Computed values

Co3 Ni1 [P6₃/mmc] / HSE (remark: doubtful: the cells may be in different spin or electronic states, so their differences needn't come from the stated change) / DOS within ~0.4 eV of E_F 0.401 states/eV per atom / electron spin polarization in an energy window around E_F -54.71 % / largest single-site spin moment (m_max) 2.069 μB
C1 Hf1 Ti2 [Cmmm] / HSE / DOS within ~0.4 eV of E_F 0.544 states/eV per atom
Nb1 Pd1 Ti2 [P4/mmm], neutral antisite niobium on the titanium sublattice (Nb_Ti), simulation box of 32 atoms / GGA-PBEsol / DOS within ~0.4 eV of E_F 0.942 states/eV per atom
Li1 O3 Ru1 [C2/m], nitrogen substituting for oxygen (N_O) (site 2 of 2), with 5.56% nitrogen / r²SCAN / DOS within ~0.4 eV of E_F 0.419 states/eV per atom